DFT results

Calculations on gaseous GaCl3(py)⁺ (doublet, cation of: trichloro(pyridine)gallium) with ωB97X-D3(BJ) yield a maximum Cl-Ga-N angle of 113 deg.

Calculations on gaseous GaCl3(NH3)⁺ (doublet, cation of: amminetrichlorogallium) with ωB97X-D3(BJ) yield a maximum Cl-Ga-N angle of 111 deg.